Calculated properties

compound, space group, system, theory, remark, result
osmium, P63/mmc, Ir solute, r2SCAN, this method missed its lab check on differences between solutes, "equilibrium activation energy for diffusion by the vacancy mechanism, relative to its most stable site 6.33 eV"
"gallium and phosphorus co-doped Hf0.5Zr0.5O2, monoclinic P21/c polymorph, 6.25% and 6.25% of cation sites respectively", -, "zero stress, one Hf14Zr14Ga2P2O64 special quasirandom structure (SQS)", r2SCAN+rVV10, not checked against measurements, mean optical dielectric constant 4.54
interstitial oxygen near the interfaces of SiO2 on the polar basal faces of 4H-SiC, -, "0.7 Å into the amorphous SiO2 from interface 1, the Si face, (0001), of 4H-SiC against SiO2, bonded to 1 C + 1 Si at charge +2, bonded to 1 Si at charge -2, Fermi level at the VBM of 4H-SiC, against O2 molecules", HSE06, one site in one model; not checked against measurements, defect formation energy E_f for q = +2 -4.58 eV; defect formation energy E_f for q = +1 -3.92 eV; defect formation energy E_f for q = 0 -3.47 eV; defect formation energy E_f for q = -1 0.46 eV; defect formation energy E_f for q = -2 3.74 eV
polar orthorhombic (Pca21) HfO2 with Y on 3.12% of the cation sites and H on 1.56% of the anion sites, -, "stress-free, one quasi-random Hf31YO63H cell", HSE06, not checked against measurements, cell length a 5.249 angstrom; b-axis length 5.041 angstrom; lattice parameter c 5.071 angstrom
wurtzite gallium nitride, P63mc, "silicon-manganese pair (Si_Ga–Mn_Ga), charge +1, spin 2, about Cs symmetry, nucleus: Si with 4 N at 1.75 to 1.79 Å, part of the defect, 3.2 Å from the atom with the most spin", r2SCAN on HSE06 geometries, -, net spin within the atom's Voronoi cell 0.010 electrons
clean (111) surface of copper, -, "C atom (bonded to 3 H and O; one of 4 alike) of intact adsorbed Si(OMe)4, adsorbed at an areal density of 1.14/nm²", r2SCAN ΔSCF on r2SCAN+rVV10 geometries, not checked against measurements, "initial-state part of the C 1s shift (relative to C bonded to 3 H and O in gaseous Si(OMe)4, after adding the adsorbate-free surface's work function) 1.29 eV"
organosilicate glass (SiCOH) with one methyl group to each Si (modelled as Si22C22O33H66), -, "one Kr atom, at one cell's lowest site, centred 2.64 Å from the nearest atom of the undisturbed glass, closest contact Kr to H 2.80 Å", PBE0-D3(BJ) on r2SCAN+rVV10 geometries, not checked against measurements; the glass is a bond-switching model, "solution energy E_sol (gas-phase reference, negative = bound) -0.19 eV"
amorphous Ga-Zn oxide (Ga:Zn = 5:1), -, "O atom (neighbours Ga at 1.81 Å (which has 4 O), Ga at 1.89 Å (5 O), Ga at 2.02 Å (5 O)), defect-free, quenched sample 1, 1 eV broadening, energy scale calibrated to ZnO's measured peak", r2SCAN with a full core hole, such values missed their lab check; a learned potential made the glass, onset energy of the oxygen K-edge NEXAFS spectrum at the 0.25 Mb level 532.80 eV; normalized first moment of the O K-edge XAS spectrum over 528–548 eV 539.00 eV; location of the 1st of 2 maxima in the O K-edge absorption cross-section 534.5 eV; O K-edge NEXAFS peak energy (2nd peak out of 2) 547.4 eV
am-InGaZnO4, -, "O atom (bonded to 1 In, 1 Ga and 1 Zn; to 2 In, 1 Ga and 1 Zn without the defect; 2.81 Å from the defect) at an O vacancy (charge +2; the missing O was bonded to 3 In; nearest metals In at 2.1 Å, In at 2.2 Å, In at 2.4 Å, Ga at 3.2 Å and In at 3.3 Å)", r2SCAN, "not checked against measurements; a learned potential made the glass; without the cell's charged background, about 0.2 eV higher per unit of positive charge; with the core hole its sign may differ", "O 1s XPS binding energy shift (initial-state approximation) referenced to the mean of all O sites in the defect-free film 0.59 eV; initial-state contribution to the O 1s binding energy shift, referenced to the same atom with no defect present 0.22 eV"
Ge_Si defect 5.1 Å beneath the Si/Ti-terminated (0001) surface of Ti5Si3, -, -, rev-vdW-DF2, "run without spin, though it may be magnetic", z(Ge) − z(top atoms of clean surface) -5.12 angstrom; off-center displacement of Ge 0.02 angstrom; shortest d(Ge–Ti) 2.58 angstrom; shortest d(Ge–Si) 3.02 angstrom; Ge Bader charge -1.53 e; maximum host-atom displacement 0.04 angstrom
quartz (silica), P3221, "hafnium-carbon pair (Hf_Si–C_Si), charge +1, spin 1/2, about C1 symmetry, nucleus: Si with 4 O at 1.61 to 1.62 Å, 3.94 Å from the atom with the most spin", HSE06, -, net spin within the atom's Voronoi cell 0.000 electrons
the gas-phase abstraction Pt(acac)2 + O → Pt(CH3C(O)CHC(CH2)O)(acac) + OH, -, acac: acetylacetonate, PW6B95-D3(BJ)//ωB97X-D3(BJ), the same calculation in ωB97M-V missed its lab check on transition metals' reaction enthalpies, enthalpy change of the reaction at 298 K -39.4 kJ/mol